Relaxed structures from a DFT study of Ru(acac)3 adsorbed on Ru(0001) precovered with 5.0 CH3 per nm²

They can include metastable forms and reference structures, such as a clean host or a free molecule. Learned potentials proposed many of the starting structures, and made any amorphous part.

A slab (C23H45O6Ru101, net moment 0.5 μB), relaxed in rev-vdW-DF2 with the first 50 atoms held:
175
Lattice="13.5531 0 0 -6.7765 11.7373 0 0 0 30" pbc="T T F"
Ru 0 1.565 6
Ru 2.711 1.565 6
Ru 5.421 1.565 6
Ru 8.132 1.565 6
Ru 10.842 1.565 6
Ru -1.355 3.912 6
Ru 1.355 3.912 6
Ru 4.066 3.912 6
Ru 6.777 3.912 6
Ru 9.487 3.912 6
Ru -2.711 6.26 6
Ru 0 6.26 6
Ru 2.711 6.26 6
Ru 5.421 6.26 6
Ru 8.132 6.26 6
Ru -4.066 8.607 6
Ru -1.355 8.607 6
Ru 1.355 8.607 6
Ru 4.066 8.607 6
Ru 6.776 8.607 6
Ru -5.421 10.955 6
Ru -2.711 10.955 6
Ru 0 10.955 6
Ru 2.711 10.955 6
Ru 5.421 10.955 6
Ru 1.355 0.782 8.138
Ru 4.066 0.782 8.138
Ru 6.777 0.782 8.138
Ru 9.487 0.782 8.138
Ru 12.198 0.782 8.138
Ru 0 3.13 8.138
Ru 2.711 3.13 8.138
Ru 5.421 3.13 8.138
Ru 8.132 3.13 8.138
Ru 10.843 3.13 8.138
Ru -1.355 5.477 8.138
Ru 1.355 5.477 8.138
Ru 4.066 5.477 8.138
Ru 6.777 5.477 8.138
Ru 9.487 5.477 8.138
Ru -2.711 7.825 8.138
Ru 0 7.825 8.138
Ru 2.711 7.825 8.138
Ru 5.421 7.825 8.138
Ru 8.132 7.825 8.138
Ru -4.066 10.172 8.138
Ru -1.355 10.172 8.138
Ru 1.355 10.172 8.138
Ru 4.066 10.172 8.138
Ru 6.777 10.172 8.138
Ru 2.712 1.556 10.248
Ru -4.072 8.608 10.249
Ru 0.003 1.582 10.271
Ru 5.42 1.555 10.251
Ru 8.137 1.555 10.297
Ru 10.831 1.564 10.284
Ru -1.343 3.906 10.271
Ru 1.343 3.904 10.265
Ru 4.076 3.908 10.258
Ru 6.777 3.929 10.272
Ru 9.483 3.913 10.265
Ru -2.708 6.264 10.269
Ru 0.012 6.263 10.264
Ru 2.716 6.262 10.269
Ru 5.431 6.274 10.255
Ru 8.116 6.262 10.257
Ru -1.351 8.605 10.282
Ru 1.346 8.615 10.269
Ru 4.071 8.599 10.279
Ru 6.757 8.588 10.28
Ru -5.409 10.956 10.273
Ru -2.71 10.95 10.274
Ru 0.002 10.951 10.283
Ru 2.705 10.962 10.305
Ru 5.423 10.958 10.259
Ru 1.341 0.757 12.332
Ru 4.07 0.793 12.345
Ru 6.739 0.79 12.342
Ru 12.246 0.781 12.321
Ru 5.436 3.081 12.322
Ru 8.122 3.14 12.317
Ru 2.716 3.152 12.309
Ru 10.851 3.175 12.325
Ru 1.391 5.444 12.325
Ru 4.047 5.435 12.307
Ru -1.387 5.485 12.329
Ru 9.517 5.462 12.32
Ru -2.742 7.846 12.339
Ru -0.025 7.799 12.326
Ru 8.143 7.826 12.344
Ru -4.054 10.136 12.346
Ru 4.098 10.195 12.327
Ru 6.798 10.219 12.312
Ru 9.476 0.808 12.4
Ru 0.002 3.138 12.4
Ru 6.752 5.489 12.389
Ru 2.677 7.785 12.406
Ru 5.388 7.893 12.445
Ru -1.346 10.159 12.393
Ru 1.371 10.154 12.377
C -2.718 4.802 14.046
C -6.735 11.719 14.042
C 5.367 1.582 14.06
C 2.843 4.543 14.057
C -4.112 8.553 14.06
H 8.6 3.355 14.271
H 12.67 0.487 14.433
H 4.441 1.066 14.441
H 2.81 3.481 14.426
H -1.823 5.348 14.448
C 2.066 8.341 14.444
O 1.759 9.708 14.428
O 4.38 10.013 14.367
H 0.915 0.503 14.507
H 6.227 1.014 14.496
H 5.36 2.593 14.533
C 0.001 3.159 14.549
H 10.886 3.777 14.483
H 1.963 5.043 14.513
H 3.764 4.977 14.504
C 6.595 5.33 14.525
H 9.942 5.309 14.495
C 3.418 7.846 14.504
H -3.213 8.036 14.485
H 8.55 8.016 14.478
C 4.672 8.625 14.462
H -4.12 9.579 14.508
H 6.789 10.693 14.48
H 0.019 7.521 14.579
C -1.329 10.144 14.554
O 9.512 0.75 14.66
H -0.893 2.648 14.936
H 0.89 2.644 14.944
H 0.001 4.191 14.936
H 6.569 4.291 14.87
H 5.678 5.818 14.87
H -1.399 9.12 14.944
H -0.398 10.587 14.931
H -2.193 10.712 14.93
H 7.455 5.836 14.996
H 3.514 6.866 14.973
C 0.967 7.587 15.163
H 6.706 8.659 15.244
C 8.536 2.844 15.275
C 9.583 1.807 15.448
H 7.55 2.371 15.36
H 1.262 6.561 15.418
C 5.69 8.403 15.573
Ru 2.989 10.72 15.692
H 5.695 7.367 15.928
H 8.62 3.649 16.016
H 0.714 8.132 16.089
H 5.423 9.052 16.422
C 10.526 1.981 16.46
O 1.454 11.479 16.747
H 10.59 2.985 16.882
O 3.123 9.104 16.895
O 4.357 11.479 16.944
C 11.346 1.002 17.058
H -0.115 1.284 17.356
H -1.09 11.58 17.598
C 0.939 10.945 17.796
C 12.503 1.398 17.929
C 2.443 8.947 17.973
H 2.637 6.818 18.136
H -1.12 2.444 18.252
C -0.269 11.668 18.33
H 6.731 1.001 18.441
C 1.401 9.776 18.422
H 12.564 0.734 18.803
C 2.813 7.712 18.755
H 3.888 7.734 18.991
H 0.888 9.469 19.333
H -0.606 11.262 19.291
H 2.239 7.622 19.685

A slab (C23H45O6Ru101, net moment 0.5 μB), relaxed in rev-vdW-DF2 with the first 50 atoms held:
175
Lattice="13.5531 0 0 -6.7765 11.7373 0 0 0 30" pbc="T T F"
Ru 0 1.565 6
Ru 2.711 1.565 6
Ru 5.421 1.565 6
Ru 8.132 1.565 6
Ru 10.842 1.565 6
Ru -1.355 3.912 6
Ru 1.355 3.912 6
Ru 4.066 3.912 6
Ru 6.777 3.912 6
Ru 9.487 3.912 6
Ru -2.711 6.26 6
Ru 0 6.26 6
Ru 2.711 6.26 6
Ru 5.421 6.26 6
Ru 8.132 6.26 6
Ru -4.066 8.607 6
Ru -1.355 8.607 6
Ru 1.355 8.607 6
Ru 4.066 8.607 6
Ru 6.776 8.607 6
Ru -5.421 10.955 6
Ru -2.711 10.955 6
Ru 0 10.955 6
Ru 2.711 10.955 6
Ru 5.421 10.955 6
Ru 1.355 0.782 8.138
Ru 4.066 0.782 8.138
Ru 6.777 0.782 8.138
Ru 9.487 0.782 8.138
Ru 12.198 0.782 8.138
Ru 0 3.13 8.138
Ru 2.711 3.13 8.138
Ru 5.421 3.13 8.138
Ru 8.132 3.13 8.138
Ru 10.843 3.13 8.138
Ru -1.355 5.477 8.138
Ru 1.355 5.477 8.138
Ru 4.066 5.477 8.138
Ru 6.777 5.477 8.138
Ru 9.487 5.477 8.138
Ru -2.711 7.825 8.138
Ru 0 7.825 8.138
Ru 2.711 7.825 8.138
Ru 5.421 7.825 8.138
Ru 8.132 7.825 8.138
Ru -4.066 10.172 8.138
Ru -1.355 10.172 8.138
Ru 1.355 10.172 8.138
Ru 4.066 10.172 8.138
Ru 6.777 10.172 8.138
Ru 0.006 1.578 10.263
Ru 2.709 1.554 10.253
Ru 5.42 1.558 10.254
Ru 8.129 1.557 10.297
Ru 10.825 1.567 10.261
Ru -1.344 3.902 10.267
Ru 1.35 3.902 10.26
Ru 4.076 3.905 10.263
Ru 6.775 3.928 10.284
Ru 9.485 3.919 10.27
Ru -2.713 6.253 10.252
Ru 0.009 6.255 10.267
Ru 2.717 6.263 10.27
Ru 5.433 6.274 10.265
Ru 8.116 6.255 10.28
Ru -4.064 8.624 10.271
Ru -1.354 8.617 10.276
Ru 1.347 8.615 10.26
Ru 4.072 8.598 10.283
Ru 6.757 8.588 10.284
Ru -5.403 10.955 10.275
Ru -2.709 10.954 10.259
Ru 0 10.951 10.28
Ru 2.706 10.959 10.297
Ru 5.417 10.959 10.256
Ru 1.331 0.761 12.34
Ru 4.066 0.789 12.345
Ru 6.728 0.782 12.341
Ru 12.237 0.798 12.312
Ru 2.708 3.149 12.317
Ru 5.426 3.079 12.332
Ru 10.87 3.127 12.293
Ru 8.143 3.15 12.338
Ru 1.393 5.438 12.321
Ru 4.044 5.437 12.312
Ru -1.391 5.483 12.332
Ru 9.524 5.497 12.339
Ru -2.695 7.776 12.315
Ru -0.006 7.811 12.312
Ru 8.146 7.852 12.345
Ru 4.089 10.194 12.326
Ru 6.772 10.227 12.3
Ru 9.477 0.803 12.379
Ru -0.028 3.16 12.381
Ru 6.743 5.49 12.399
Ru 2.676 7.79 12.403
Ru -4.08 10.116 12.375
Ru -1.372 10.153 12.39
Ru 1.362 10.158 12.364
Ru 5.373 7.893 12.456
C 13.519 0.054 14.038
C 5.374 1.563 14.071
H 9.093 3.565 14.056
C 2.802 4.537 14.062
C -2.698 6.197 14.107
C -4.613 9.138 14.237
H 8.37 8.144 14.314
H 12.628 0.619 14.429
H 4.44 1.051 14.439
H 2.755 3.473 14.431
C 2.008 8.366 14.431
O 1.719 9.734 14.417
O 4.346 10.008 14.372
H 0.871 0.533 14.496
H 6.222 0.992 14.527
H 5.359 2.573 14.545
C -0.231 3.316 14.517
H 1.927 5.044 14.519
H 3.728 4.966 14.509
C 6.579 5.378 14.537
H 9.916 5.729 14.501
H -2.659 7.215 14.548
H -0.058 7.582 14.516
C 3.349 7.853 14.505
C 4.614 8.615 14.481
C -1.404 10.104 14.549
H 6.641 10.776 14.479
O 9.519 0.775 14.601
H -1.856 5.626 14.561
H 7.673 2.556 14.69
H -3.675 8.937 14.773
H -5.22 9.828 14.839
H -1.207 2.946 14.869
C 8.661 2.971 14.945
H -0.107 4.348 14.883
H 6.478 4.347 14.9
H 5.705 5.94 14.877
H -1.546 9.083 14.933
H -0.445 10.479 14.93
H -2.233 10.722 14.921
H 0.559 2.694 14.97
H 7.474 5.829 14.998
H 3.426 6.87 14.974
C 0.885 7.617 15.114
C 9.574 1.873 15.332
H 6.635 8.341 15.304
H 1.156 6.582 15.354
C 5.59 8.367 15.63
H 8.545 3.728 15.73
Ru 2.945 10.763 15.669
H 0.621 8.151 16.044
H 5.369 7.428 16.154
C 10.427 2.059 16.417
H 5.469 9.185 16.358
O 1.395 11.549 16.675
H 10.48 3.077 16.806
O 3.054 9.162 16.888
O 4.266 11.564 16.948
C 11.21 1.092 17.077
H -0.28 1.43 17.501
H -1.185 11.622 17.477
C 0.85 11.024 17.714
C 2.339 9.017 17.946
C 12.302 1.513 18.019
H 2.543 6.889 18.124
C 6.406 0.015 18.209
H 6.615 1.093 18.275
H -1.369 2.554 18.345
C 1.29 9.856 18.358
C 2.679 7.787 18.749
H 12.331 0.844 18.89
H 3.74 7.818 19.04
H -0.709 11.382 19.183
H 0.749 9.557 19.255
H 2.06 7.694 19.648

A slab (C23H45O6Ru101, net moment 0.5 μB), relaxed in rev-vdW-DF2 with the first 50 atoms held:
175
Lattice="13.5531 0 0 -6.7765 11.7373 0 0 0 30" pbc="T T F"
Ru 0 1.565 6
Ru 2.711 1.565 6
Ru 5.421 1.565 6
Ru 8.132 1.565 6
Ru 10.842 1.565 6
Ru -1.355 3.912 6
Ru 1.355 3.912 6
Ru 4.066 3.912 6
Ru 6.777 3.912 6
Ru 9.487 3.912 6
Ru -2.711 6.26 6
Ru 0 6.26 6
Ru 2.711 6.26 6
Ru 5.421 6.26 6
Ru 8.132 6.26 6
Ru -4.066 8.607 6
Ru -1.355 8.607 6
Ru 1.355 8.607 6
Ru 4.066 8.607 6
Ru 6.776 8.607 6
Ru -5.421 10.955 6
Ru -2.711 10.955 6
Ru 0 10.955 6
Ru 2.711 10.955 6
Ru 5.421 10.955 6
Ru 1.355 0.782 8.138
Ru 4.066 0.782 8.138
Ru 6.777 0.782 8.138
Ru 9.487 0.782 8.138
Ru 12.198 0.782 8.138
Ru 0 3.13 8.138
Ru 2.711 3.13 8.138
Ru 5.421 3.13 8.138
Ru 8.132 3.13 8.138
Ru 10.843 3.13 8.138
Ru -1.355 5.477 8.138
Ru 1.355 5.477 8.138
Ru 4.066 5.477 8.138
Ru 6.777 5.477 8.138
Ru 9.487 5.477 8.138
Ru -2.711 7.825 8.138
Ru 0 7.825 8.138
Ru 2.711 7.825 8.138
Ru 5.421 7.825 8.138
Ru 8.132 7.825 8.138
Ru -4.066 10.172 8.138
Ru -1.355 10.172 8.138
Ru 1.355 10.172 8.138
Ru 4.066 10.172 8.138
Ru 6.777 10.172 8.138
Ru 0.006 1.578 10.263
Ru 2.709 1.553 10.253
Ru 5.42 1.558 10.254
Ru 8.129 1.557 10.297
Ru 10.825 1.567 10.261
Ru -1.344 3.902 10.267
Ru 1.35 3.901 10.26
Ru 4.076 3.905 10.263
Ru 6.775 3.928 10.284
Ru 9.485 3.919 10.27
Ru -2.713 6.253 10.252
Ru 0.009 6.255 10.267
Ru 2.716 6.263 10.27
Ru 5.433 6.274 10.265
Ru 8.116 6.255 10.28
Ru -4.064 8.624 10.271
Ru -1.354 8.617 10.276
Ru 1.347 8.615 10.26
Ru 4.072 8.598 10.283
Ru 6.757 8.588 10.285
Ru -5.403 10.955 10.275
Ru -2.709 10.954 10.259
Ru -0.001 10.951 10.28
Ru 2.706 10.959 10.297
Ru 5.417 10.959 10.256
Ru 1.331 0.761 12.34
Ru 4.066 0.788 12.345
Ru 6.728 0.782 12.341
Ru 12.236 0.797 12.312
Ru 2.708 3.149 12.317
Ru 5.425 3.079 12.332
Ru 10.871 3.128 12.293
Ru 8.143 3.15 12.339
Ru 1.392 5.438 12.321
Ru 4.043 5.437 12.312
Ru -1.392 5.483 12.332
Ru 9.524 5.497 12.339
Ru -2.695 7.776 12.314
Ru -0.006 7.811 12.312
Ru 8.146 7.852 12.345
Ru 4.089 10.194 12.327
Ru 6.772 10.227 12.3
Ru 9.477 0.803 12.38
Ru -0.029 3.16 12.381
Ru 6.743 5.49 12.399
Ru 2.676 7.789 12.402
Ru -4.08 10.116 12.375
Ru -1.373 10.153 12.39
Ru 1.362 10.158 12.364
Ru 5.373 7.893 12.456
C 13.518 0.054 14.038
C 5.374 1.562 14.071
H 9.101 3.564 14.053
C 2.8 4.537 14.062
C -2.698 6.198 14.107
C -4.614 9.138 14.237
H 8.369 8.144 14.314
H 12.627 0.617 14.43
H 4.44 1.05 14.439
H 2.754 3.472 14.431
C 2.006 8.365 14.43
O 1.717 9.733 14.417
O 4.343 10.008 14.373
H 0.87 0.532 14.496
H 6.222 0.992 14.528
H 5.358 2.572 14.545
C -0.238 3.314 14.517
H 1.925 5.043 14.52
H 3.726 4.965 14.509
C 6.577 5.379 14.537
H 9.915 5.73 14.501
H -2.66 7.216 14.548
H -0.061 7.581 14.512
C 3.347 7.852 14.505
C 4.612 8.615 14.481
C -1.405 10.103 14.549
H 6.64 10.774 14.478
O 9.518 0.775 14.602
H -1.857 5.627 14.561
H 7.673 2.56 14.675
H -3.676 8.938 14.773
H -5.221 9.828 14.84
H -1.216 2.947 14.867
C 8.66 2.972 14.938
H -0.111 4.345 14.884
H 6.473 4.348 14.9
H 5.704 5.943 14.877
H -1.548 9.083 14.933
H -0.447 10.479 14.93
H -2.234 10.721 14.921
H 0.548 2.688 14.972
H 7.473 5.828 14.998
H 3.424 6.87 14.974
C 0.882 7.616 15.111
C 9.568 1.872 15.333
H 6.632 8.332 15.303
H 1.153 6.581 15.35
C 5.588 8.367 15.631
H 8.539 3.73 15.722
Ru 2.942 10.761 15.67
H 0.616 8.149 16.041
H 5.361 7.433 16.16
C 10.411 2.059 16.427
H 5.473 9.19 16.354
O 1.387 11.544 16.671
H 10.458 3.076 16.818
O 3.049 9.16 16.887
O 4.254 11.564 16.955
C 11.19 1.093 17.092
H -0.306 1.434 17.546
H -1.198 11.61 17.455
C 0.837 11.015 17.705
C 2.329 9.01 17.94
C 12.268 1.515 18.049
H 2.528 6.882 18.115
C 6.387 0.001 18.193
H 6.594 1.079 18.266
C 1.275 9.846 18.348
H -1.41 2.555 18.375
C 2.665 7.778 18.741
H 12.285 0.845 18.92
H 3.725 7.807 19.034
H 0.728 9.543 19.241
H -0.735 11.363 19.164
H 2.044 7.684 19.64

A slab (C23H45O6Ru101, net moment 0.4 μB), relaxed in rev-vdW-DF2 with the first 50 atoms held:
175
Lattice="13.5531 0 0 -6.7765 11.7373 0 0 0 30" pbc="T T F"
Ru 0 1.565 6
Ru 2.711 1.565 6
Ru 5.421 1.565 6
Ru 8.132 1.565 6
Ru 10.842 1.565 6
Ru -1.355 3.912 6
Ru 1.355 3.912 6
Ru 4.066 3.912 6
Ru 6.777 3.912 6
Ru 9.487 3.912 6
Ru -2.711 6.26 6
Ru 0 6.26 6
Ru 2.711 6.26 6
Ru 5.421 6.26 6
Ru 8.132 6.26 6
Ru -4.066 8.607 6
Ru -1.355 8.607 6
Ru 1.355 8.607 6
Ru 4.066 8.607 6
Ru 6.776 8.607 6
Ru -5.421 10.955 6
Ru -2.711 10.955 6
Ru 0 10.955 6
Ru 2.711 10.955 6
Ru 5.421 10.955 6
Ru 1.355 0.782 8.138
Ru 4.066 0.782 8.138
Ru 6.777 0.782 8.138
Ru 9.487 0.782 8.138
Ru 12.198 0.782 8.138
Ru 0 3.13 8.138
Ru 2.711 3.13 8.138
Ru 5.421 3.13 8.138
Ru 8.132 3.13 8.138
Ru 10.843 3.13 8.138
Ru -1.355 5.477 8.138
Ru 1.355 5.477 8.138
Ru 4.066 5.477 8.138
Ru 6.777 5.477 8.138
Ru 9.487 5.477 8.138
Ru -2.711 7.825 8.138
Ru 0 7.825 8.138
Ru 2.711 7.825 8.138
Ru 5.421 7.825 8.138
Ru 8.132 7.825 8.138
Ru -4.066 10.172 8.138
Ru -1.355 10.172 8.138
Ru 1.355 10.172 8.138
Ru 4.066 10.172 8.138
Ru 6.777 10.172 8.138
Ru -5.43 10.951 10.248
Ru 10.857 1.532 10.264
Ru -0.017 1.566 10.275
Ru 2.703 1.57 10.272
Ru 5.435 1.576 10.278
Ru 8.119 1.553 10.262
Ru -1.351 3.92 10.261
Ru 1.36 3.913 10.26
Ru 4.074 3.904 10.27
Ru 6.771 3.916 10.275
Ru 9.485 3.912 10.27
Ru 5.422 6.243 10.27
Ru -2.698 6.253 10.254
Ru -0.004 6.262 10.252
Ru 2.719 6.25 10.285
Ru 8.128 6.263 10.278
Ru -4.08 8.595 10.258
Ru -1.339 8.59 10.265
Ru 1.351 8.611 10.296
Ru 4.058 8.629 10.293
Ru 6.791 8.601 10.261
Ru -2.712 10.959 10.252
Ru 0.007 10.966 10.273
Ru 2.713 10.95 10.252
Ru 5.406 10.976 10.283
Ru 1.359 0.722 12.324
Ru 4.07 0.779 12.309
Ru 9.489 0.821 12.331
Ru 2.681 3.145 12.341
Ru 8.166 3.118 12.325
Ru 10.833 3.082 12.292
Ru 1.312 5.484 12.303
Ru 6.772 5.467 12.321
Ru 9.503 5.482 12.333
Ru 2.699 7.766 12.334
Ru 5.448 7.823 12.297
Ru -2.71 7.884 12.317
Ru -4.052 10.138 12.301
Ru -1.38 10.142 12.295
Ru 1.396 10.196 12.344
Ru 6.762 10.153 12.309
Ru 6.705 0.784 12.417
Ru -0.029 3.176 12.4
Ru 5.448 3.171 12.402
Ru -1.439 5.489 12.365
Ru 4.072 5.517 12.367
Ru 0.01 7.828 12.402
Ru 8.139 7.778 12.391
Ru 12.308 0.789 12.468
Ru 4.059 10.122 12.531
C -2.775 9.42 14.015
C 5.471 9.381 14.042
C 9.526 2.305 14.067
C -2.608 5.437 14.216
H 6.508 9.833 14.236
C 2.671 10.168 14.247
O 4.404 0.694 14.289
H 9.8 5.36 14.285
C 3.671 6.343 14.316
H 5.631 8.275 14.251
H 1.536 10.372 14.259
O 1.141 0.552 14.391
C 5.756 1.122 14.409
O 2.191 3.156 14.364
C 0.848 3.497 14.435
H -3.678 9.986 14.389
H -1.918 10.014 14.414
C -0.175 1.077 14.492
H 9.425 1.289 14.515
C -0.222 2.549 14.498
C 5.83 2.619 14.535
H 10.459 2.731 14.494
H 8.699 2.919 14.497
H 2.964 7.202 14.462
C 8.121 7.602 14.542
H 6.868 2.969 14.6
H 1.113 5.668 14.566
C 0.076 7.998 14.554
H -2.775 8.456 14.564
H -2.297 4.559 14.799
H 3.216 5.487 14.836
H -2.374 6.344 14.793
H 4.6 6.63 14.826
H 2.773 9.245 14.838
H 3.045 11.011 14.849
H 7.295 6.964 14.9
H 9.054 7.191 14.948
H -0.119 9.029 14.877
H 4.905 9.714 14.922
H -1.119 2.949 14.982
H -0.696 7.348 14.988
H 1.045 7.702 14.98
H 7.984 8.612 14.962
C 0.688 4.819 15.138
H -0.359 5.061 15.338
H 11.507 0.477 15.446
Ru 2.774 1.473 15.36
H -0.384 11.031 15.431
H 6.301 5.034 15.545
C 6.435 0.384 15.557
C 12.589 0.457 15.641
H 7.49 0.684 15.638
C 5.125 3.228 15.642
H 6.126 11.158 15.808
H 1.248 4.766 16.089
O 4.111 2.736 16.225
C 5.72 4.456 16.277
O -3.583 11.535 16.392
H 5.926 0.632 16.508
H 12.775 1.01 16.575
H 4.938 5.084 16.724
O 1.528 2.147 16.778
H 6.405 4.139 17.082
H -4.311 9.067 17.298
C -4.15 11.192 17.491
C 1.308 1.545 17.896
H -2.73 9.627 17.868
C -3.813 9.799 17.956
C 1.761 0.266 18.246
H -0.419 2.737 18.358
C 0.475 2.344 18.864
H -4.135 9.618 18.988
H 1.056 3.212 19.212
H -5.35 11.609 19.205
H 0.171 1.751 19.734

A slab (C23H45O6Ru101, net moment 0.9 μB), relaxed in rev-vdW-DF2 with the first 50 atoms held:
175
Lattice="13.5531 0 0 -6.7765 11.7373 0 0 0 30" pbc="T T F"
Ru 0 1.565 6
Ru 2.711 1.565 6
Ru 5.421 1.565 6
Ru 8.132 1.565 6
Ru 10.842 1.565 6
Ru -1.355 3.912 6
Ru 1.355 3.912 6
Ru 4.066 3.912 6
Ru 6.777 3.912 6
Ru 9.487 3.912 6
Ru -2.711 6.26 6
Ru 0 6.26 6
Ru 2.711 6.26 6
Ru 5.421 6.26 6
Ru 8.132 6.26 6
Ru -4.066 8.607 6
Ru -1.355 8.607 6
Ru 1.355 8.607 6
Ru 4.066 8.607 6
Ru 6.776 8.607 6
Ru -5.421 10.955 6
Ru -2.711 10.955 6
Ru 0 10.955 6
Ru 2.711 10.955 6
Ru 5.421 10.955 6
Ru 1.355 0.782 8.138
Ru 4.066 0.782 8.138
Ru 6.777 0.782 8.138
Ru 9.487 0.782 8.138
Ru 12.198 0.782 8.138
Ru 0 3.13 8.138
Ru 2.711 3.13 8.138
Ru 5.421 3.13 8.138
Ru 8.132 3.13 8.138
Ru 10.843 3.13 8.138
Ru -1.355 5.477 8.138
Ru 1.355 5.477 8.138
Ru 4.066 5.477 8.138
Ru 6.777 5.477 8.138
Ru 9.487 5.477 8.138
Ru -2.711 7.825 8.138
Ru 0 7.825 8.138
Ru 2.711 7.825 8.138
Ru 5.421 7.825 8.138
Ru 8.132 7.825 8.138
Ru -4.066 10.172 8.138
Ru -1.355 10.172 8.138
Ru 1.355 10.172 8.138
Ru 4.066 10.172 8.138
Ru 6.777 10.172 8.138
Ru 5.415 1.549 10.264
Ru -0.004 1.574 10.274
Ru 2.727 1.567 10.268
Ru 8.132 1.563 10.253
Ru 10.837 1.558 10.269
Ru -1.355 3.906 10.277
Ru 1.356 3.916 10.255
Ru 4.06 3.909 10.273
Ru 6.784 3.913 10.272
Ru 9.482 3.913 10.274
Ru -2.707 6.263 10.275
Ru 0.008 6.257 10.271
Ru 2.701 6.261 10.274
Ru 5.426 6.264 10.275
Ru 8.131 6.268 10.269
Ru -4.07 8.608 10.252
Ru -1.358 8.599 10.275
Ru 1.358 8.602 10.275
Ru 4.066 8.607 10.254
Ru 6.782 8.598 10.274
Ru -5.416 10.952 10.272
Ru -2.718 10.968 10.267
Ru 0.001 10.961 10.272
Ru 2.717 10.963 10.274
Ru 5.417 10.955 10.273
Ru 1.349 0.751 12.34
Ru 4.066 0.78 12.329
Ru 12.219 0.765 12.345
Ru 8.131 3.092 12.349
Ru 5.398 3.152 12.337
Ru 10.853 3.165 12.349
Ru 9.512 5.443 12.348
Ru -1.391 5.469 12.346
Ru 4.112 5.452 12.338
Ru 6.756 5.469 12.347
Ru -2.742 7.842 12.347
Ru 0.008 7.846 12.35
Ru 1.32 10.15 12.337
Ru -1.317 10.176 12.342
Ru 6.777 10.218 12.338
Ru 6.778 0.81 12.364
Ru 9.472 0.794 12.361
Ru 2.683 3.124 12.366
Ru 0.033 3.152 12.352
Ru 1.357 5.459 12.367
Ru 2.745 7.823 12.359
Ru 5.407 7.85 12.36
Ru 8.149 7.832 12.362
Ru 4.054 10.145 12.358
Ru -4.043 10.157 12.363
C 8.07 1.606 14.048
C -4.03 8.646 14.045
C 1.347 3.904 14.067
C 5.404 4.645 14.056
C 10.83 4.676 14.067
C 4.06 8.604 14.063
C 0.009 9.409 14.07
C -6.735 11.727 14.06
H 8.966 1.058 14.442
H 0.961 0.494 14.467
H 12.721 0.546 14.484
H 7.174 1.084 14.485
H 8.096 2.616 14.536
H 0.441 3.391 14.492
H 2.235 3.373 14.504
H 5.375 3.593 14.457
H 1.349 4.939 14.503
H 6.329 5.101 14.49
H -1.825 5.218 14.474
H 4.536 5.173 14.528
H 9.938 5.205 14.499
H -3.133 8.105 14.46
H 3.164 8.081 14.496
H 4.962 8.099 14.501
H 8.629 8.13 14.477
H 0.002 8.367 14.489
H 4.049 9.647 14.48
H -4.003 9.677 14.494
H -0.886 9.935 14.497
H 0.905 9.921 14.51
H 6.799 10.705 14.521
H 10.837 3.665 14.551
H 10.781 0.477 15.329
H 7.032 6.939 15.275
C 10.581 0.188 16.374
C 7.095 6.944 16.38
H 3.451 10.886 16.398
H -0.91 6.348 16.643
H 7.205 7.988 16.702
H 6.157 6.529 16.773
H -3.975 7.777 16.814
H 11.536 0.255 16.919
O 9.898 2.379 16.909
C 8.254 6.102 16.851
C 9.599 1.137 17.007
O 8.017 4.851 16.988
C 9.507 6.717 17.06
H -1.687 7.88 17.136
C -1.554 6.824 17.402
C -2.866 6.086 17.474
H 1.497 11.284 17.526
C 8.444 0.619 17.629
O -2.777 4.879 17.921
H 5.345 1.115 18.196
Ru 9.159 3.725 18.238
C 7.467 1.35 18.316
H -1.027 6.747 18.364
O 7.546 2.597 18.63
H -0.566 11.335 18.572
C 6.191 0.679 18.751
O 10.225 2.643 19.532
O 8.497 5.025 19.601
H 6.012 0.874 19.818
C 10.284 2.913 20.789
C 8.799 4.946 20.848
H 12.178 2.001 21.199
H 8.474 7.007 21.334
H 10.786 0.936 21.446
C 9.63 3.976 21.434
C 11.147 1.966 21.582
H 7.077 5.959 21.62
C 8.173 6.016 21.705
H 9.784 4.057 22.509
H 11.153 2.208 22.651
H 8.458 5.923 22.759
